With RPBE + dilute-defect thermodynamics, we obtain for a native Al interstitial (Al_i) in intermetallic Mo3Al [#223] (lowest-energy non-dumbbell interstitial found, in an open site) (remark: not checked against measurements) an effective (Arrhenius) formation energy at 300 °C (stoichiometric crystal) of 6.74 eV, an effective (Arrhenius) formation energy at 300 °C (0.2 at.% excess Al) of 5.81 eV and an effective (Arrhenius) formation energy at 300 °C (0.2 at.% excess Mo) of 7.67 eV.

Calculations on dicarbonyl(cyclopentadienyl)(ethyl)ruthenium adsorbed on bare Ru(0001) (1.01 nm² cell) with optB88-vdW//r2SCAN+rVV10 (remark: not checked against measurements) yield a molecular adsorption energy (negative if bound) of -2.55 eV.

With ωB97M-V//ωB97X-D3(BJ), we obtain for gaseous SiHClI2 (name: chlorodiiodosilane) a I 5p share of the orbital emptied by vertical ionization of 98 % and a root-mean-square radius of the orbital emptied by vertical ionization of 2.5 Å.

With LDA on rescaled PBEsol geometries, we obtain for the step running along the [1-11] direction on the (110) facet of Ta [#229] (vicinal model: unreconstructed (6 5 -1), single-height steps, terrace width = 14.7 Å) (remark: the same calculation in r2SCAN+rVV10 missed its lab check) a step formation energy per period of 518 meV and a step formation energy per length of 183.4 meV/Å.

Calculations on an In atom (bonded to 6 O; 2.60 Å from the defect) at interstitial H (charge +1; as a hydroxyl; nearest metals In at 2.6 Å, Zn at 2.6 Å, In at 2.7 Å, In at 2.8 Å and Ga at 3.2 Å) in amorphous oxide with a metal composition of In:Ga:Zn = 4:1:1 with r²SCAN (remark: such values missed their lab check, which had only other elements; a learned potential made the glass) yield a quadrupole coupling C_Q of ¹¹⁵In of -135 MHz and a field-gradient asymmetry η of 0.31.

With LDA, we obtain for an untwisted (0°) bilayer of PtSe2 atop GaSe with the bottom-to-top stacking sequence AbbA BcA (stacking order: bottom → top, anions: uppercase, in-plane lattices: strained to match) (remark: not checked against measurements) a theoretical band gap of 1.06 eV.

Calculations on InAs (F-43m) with 6.25% of the In atoms replaced by Si (1.1×10²¹ cm⁻³) (periodic impurity array (q = 0), undoped r2SCAN+rVV10 latt. params., w/o SOC) with TASK on r2SCAN geometries (remark: the same calculation in HSE06 missed its lab check; the sampled k-points may miss some valleys) yield a rise of the absorption edge (undoped host with as many electrons in jellium) of 1.499 eV, an optical effective mass (undoped host with as many electrons in jellium) of 0.272 m_e and a unscreened plasma energy (undoped host with as many electrons in jellium) of 2.38 eV.

With r²SCAN, we obtain for an O atom (bonded to 1 In, 1 Ga and 2 Zn; 3.40 Å from the defect) at an O vacancy holding one H (charge +1; as H on metal; the missing O was bonded to 1 In, 2 Ga and 1 Zn; nearest metals Zn at 1.9 Å, In at 2.0 Å, Ga at 2.4 Å, Ga at 2.9 Å and Ga at 3.2 Å) in amorphous oxide with a metal composition of In:Ga:Zn = 1:2:1 (remark: not checked against measurements; a learned potential made the glass; includes a lasting rearrangement of the glass; without the cell's charged background, about 0.2 eV higher per unit of positive charge; with the core hole its sign may differ) an initial-state O 1s binding-energy shift (relative to its element's mean in the defect-free film) of 0.00 eV and an initial-state O 1s binding-energy shift (relative to the same atom without the defect) of -0.01 eV.

With r²SCAN, we obtain for interstitial hydrogen close to the interface of SiO2 with the (1-100) face of 4H-SiC (5.6 Å into the amorphous SiO2 from interface 2, bonded to 1 O at charge +1, bonded to 1 Si at charge -1, Fermi level at the VBM of 4H-SiC, against H2 molecules) (remark: one site in one model; not checked against measurements) a formation energy (charge +1) of -0.15 eV and a formation energy (charge -1) of 3.24 eV.

Calculations on the aqueous conversion of [Co(C2H2N3)(H2O)5]⁺ (octahedral, quartet, ligand bound by 1 ring N) to [Co(C2H2N3)(H2O)4]⁺ (trigonal bipyramidal, quartet, ligand bound by 1 ring N) (balanced by liquid water; ligand, in any protonation state: 1,2,4-triazole) with PBE0-D3(BJ)/SMD//B3LYP-D4 with no outer waters (remark: not checked against measurements) yield a standard Gibbs energy change at 25 °C of 9.3 kJ/mol.

With r2SCAN+rVV10, we obtain for the reaction O-[C4H12NSi]* + HfCp(OMe)3 → O-Hf(C5H5)(OMe)2* + [C4H12NSi]OMe (HfCp(OMe)3 = (cyclopentadienyl)trimethoxohafnium) at a full inhibitor layer of bis(dimethylamino)dimethylsilane (bound by SiMe2(NMe2)2 + H* → SiC4H12N* + C2H7N; 2.1 per nm²) on amorphous SiO2 with 4.1 OH per nm² (1.45 nm² cell) (remark: not checked against measurements; one patch of a glass that a learned potential made; the slab has a lower form) a reaction energy (from the separated reactants to the adsorbed products) of -0.02 eV.

Calculations on electron-impact cracking of BI2 gas to BI⁺ + I + 2e⁻ with ωB97M-V//ωB97X-D3(BJ) (remark: not checked against measurements) yield a thermochemical threshold energy at 0 K of 11.26 eV.

Calculations on the reaction Si-O + HF → Si-F + H-O of one molecule with one Si-O bond in borophosphosilicate glass (Si28B6P4O75, B:P:Si = 3:2:14) (one site chosen for a low-lying TS, d(Si–O) = 1.6 Å, ∠Si–O–Si = 138°, 4 O on the attacked Si, 2 Si on the leaving O) with transition-state theory on r2SCAN+rVV10 (remark: not checked against measurements; the glass is a bond-switching model; may be several orders of magnitude too high; the highest of 2 saddles; no tunnelling or back reaction) yield a log10 of the rate constant in s⁻¹ (once the molecule is beside the bond, 25 °C) of -0.5 and a log10 of the rate per bond in s⁻¹ (in equilibrium with the gas at 1 bar, 25 °C) of -2.0.

Calculations on Ta(NtBu)(NEt2)3 adsorbed on hydroxylated α-Al2O3(0001), with 15.3 bridging OH per nm² (adsorbed as the whole molecule, 0.73 per square nanometre) with rev-vdW-DF2//r2SCAN+rVV10 (remark: not checked against measurements) yield an adsorption energy (negative if bound) of -1.05 eV.

Calculations on an isolated slab with 4 metal-atom layers built from bulk P42/nmc HfO2 in the (001) orientation (indices based on a 3.6 × 3.6 × 5.2 Å unit cell, bare surfaces) with r2SCAN+rVV10 (remark: the same calculation in HSE06 missed its lab check; it may have no barrier to the lower form; only metastable; the k-mesh can miss a band edge) yield an ionisation energy (from the bulk band edge, mean of both faces) of 8.18 eV.

Calculations on wurtzite AlN with Ca on 6.25% of the cation sites and compensating vacancies on 2.08% of the N sites (σ = 0, single SQS configuration, Al45Ca3N47) with r2SCAN+rVV10 yield a mean Bader charge of Al of 2.49 e, a mean Bader charge of Ca of 1.42 e and a mean Bader charge of N of -2.48 e.

Calculations on the clean InP(110) surface after uptake of 12.2 H atoms/nm² (surface area of 1.47 nm² per cell) with RPBE//r2SCAN+rVV10 (remark: a rebuilt layer, which a real surface needn't reach; r2SCAN+rVV10 missed its lab check on level shifts) yield a shift of the vacuum level from the unmodified surface (against the potential deep in the slab) of -0.42 eV.

With ωB97X-D3(BJ), we obtain for gaseous FeCp (name: (cyclopentadienyl)iron) (remark: a ground state's spin is unsure) a shortest Fe-C distance (center to ligand) of 2.269 Å and a longest Fe-C distance (center to ligand) of 2.337 Å.

Calculations on the reaction WCl6(g) → W(s) + 3 Cl2(g) with ωB97M-V with measured sublimation enthalpies (remark: this method missed its lab check) yield a reaction enthalpy at 298 K of 5.30 eV.

Calculations on the gas-phase ligand exchange Ru(CH3)Cp(CO)2 + Si2H6 → RuHCp(CO)2 + CH3SiH2SiH3 with PW6B95-D3(BJ)//ωB97X-D3(BJ) (remark: not checked against measurements; part of the path wasn't followed, so the barrier may be higher) yield an activation enthalpy at 298 K (from separated reactants, singlet path) of 168.1 kJ/mol.

Calculations on the (111) face of copper with one germanium atom incorporated substitutionally in its first atomic layer with r2SCAN+rVV10 on rescaled rev-vdW-DF2 geometries (remark: the same calculation in rev-vdW-DF2 missed its lab check on pure metals) yield a substitution energy (Ge taken from solid Ge, Cu returned to solid Cu) of -0.78 eV and a segregation energy (from the like site 4.1 Å deep, negative if this site is favored) of -0.77 eV.

Calculations on the adsorbed product of the step O-H* + MoO2Cl2 → O-MoO2Cl* + HCl on amorphous InGaZnO4 surface with OH at an areal density of 6.9 nm⁻² (surface coverage 0.86 nm⁻²) with r2SCAN on r2SCAN+rVV10 geometries (remark: one small patch, and a learned potential made the glass; the surface is metastable, as it has a lower form; the product may have lower forms) yield a shift of the vacuum level by the adsorbate (relative to the adsorbate-free surface) of 0.09 eV.

Calculations on TiO2 in the rutile structure ((111) film strained 50% of the way to the lattice of SnO2, space group Cc, the ideal rutile cell's axes a ≤ b) with PBEsol (remark: the same calculation in r2SCAN+rVV10 missed its lab check; the cell is polar, so this may be a frozen ferroelectric's response; r2SCAN+rVV10 missed a lab check of how strain shifts anatase's soft mode; undoped rutile TiO2 comes out much too soft) yield a soft-mode frequency along a of 67 cm-1, a soft-mode frequency along b of 67 cm-1, a soft-mode frequency along c of 62 cm-1, a soft-mode share of the ionic permittivity along a of 0.15, a soft-mode share of the ionic permittivity along b of 0.15 and a soft-mode share of the ionic permittivity along c of 0.77.

Calculations on a Zn atom (bonded to 4 O at 1.92 to 2.03 Å) in amorphous oxide with a metal composition of In:Ga:Zn = 1:1:4 (pristine structure from quench run 3) with LAK on r2SCAN geometries (remark: such values missed their lab check; a learned potential made the glass) yield a quadrupole coupling C_Q of ⁶⁷Zn of -18.5 MHz.